| compound | case | method | remark | result |
|---|---|---|---|---|
| bare Cu(111) | surface Cu atom (bonded to 9 Cu, and to La of the adsorbate; level with the adsorbate-free surface's top heavy atom; one of 4 alike) beside reacted LaCp3 (split into C10H10La (on Cu) and C5H5 (on Cu)), coverage 1.14 per nm² | r2SCAN on r2SCAN+rVV10 geometries | other products may be lower | Bader charge of Cu (ground state) -0.06 e; Bader charge of Cu (with the core hole, counting its charge) 0.42 e; range of the initial-state Cu 2p3/2 shifts over the like atoms (highest less lowest) 0.38 eV |
| pristine Cu2O (111) facet | surface Cu atom (bonded to O, and to Cl of the adsorbate; 0.7 Å below the adsorbate-free surface's top heavy atom; Cu-O 1.89 Å, Cu-adsorbate Cl 2.24 Å) beside reacted SiCl4 (split into Cl3Si (on Cu and O) and Cl (on Cu)), coverage 0.81 per nm² | r2SCAN on r2SCAN+rVV10 geometries | another termination may be more stable; the surface is metastable, as it has a lower form; includes a rearrangement of the slab; other products may be lower | Bader charge of Cu (ground state) 0.49 e; Bader charge of Cu (with the core hole, counting its charge) 1.04 e |